Simulation summary

## a free-standing (-101) film of 10 cation layers cut from monoclinic (P21/c) Hf0.5Zr0.5O2, Hf and Zr in alternate planes, bare
one-shot HSE06 on r2SCAN+rVV10 orbitals and geometries results
remark: not checked against measurements; the k-mesh can miss a band edge
electron affinity measured from the bulk E_C to the mean of the two surface vacuum levels: 2.17 eV

## a free-standing (110) film of 8 cation layers cut from monoclinic (P21/c) HfO2, bare
r2SCAN+rVV10 results
remark: not checked against measurements; the k-mesh can miss a band edge
electron affinity measured from the bulk E_C to the mean of the two surface vacuum levels: 1.63 eV